| formula | case | theory | remark | interlayer spacing between cation layers 1 and 2 (numbered from the positively polarized surface) [Å] | interlayer spacing between cation layers 2 and 3 (numbered from the positively polarized surface) [Å] | interlayer spacing between cation layers 3 and 4 (numbered from the positively polarized surface) [Å] | interlayer spacing between cation layers 4 and 5 (numbered from the positively polarized surface) [Å] |
|---|---|---|---|---|---|---|---|
| a free-standing (111) film of 5 cation layers cut from rhombohedral (R3) HfO2 | indexed on a 5.1 × 5.1 × 5.1 Å cell, with 1 HF taken up on each face per 44 Å² cell, faces named by its polarization as cut | r2SCAN+rVV10 | not checked against measurements; the film left that phase as it relaxed, and what it became depends on the search | 2.947 | 2.966 | 2.966 | 2.946 |